H2SiO [Cmcm, orthorhombic] / r2SCAN+D4 / magnetization M: 0.00 μB per atom